When a Zn atom (bonded to 4 O; 3.99 Å from the defect) at interstitial H (charge -1; as a hydroxyl; nearest metals Zn at 2.3 Å, Zn at 2.5 Å, In at 2.6 Å, In at 2.6 Å and Ga at 3.0 Å) in amorphous InGaZnO4 generated with a cooling rate of 3 K/ps is calculated with r2SCAN meta-GGA (remark: not checked against measurements; a learned potential made the glass; it may ionize in a larger cell; metals trap two of the electrons, and in HSE06 such forms are almost never as stable as charge +1; without the cell's charged background, about 0.2 eV higher per unit of positive charge; with the core hole its sign may differ), the initial-state ΔBE(Zn 1s) vs. the Zn mean in the defect-free film is 0.18 eV and the initial-state ΔBE(Zn 1s) vs. the same atom without the defect is 0.07 eV.